Computed values

According to DFT (HSE06), ZnMnO2 (space group No. 122) (start: HSE06) has a HSE06 band gap before the G0W0 quasiparticle correction of 2.13 eV.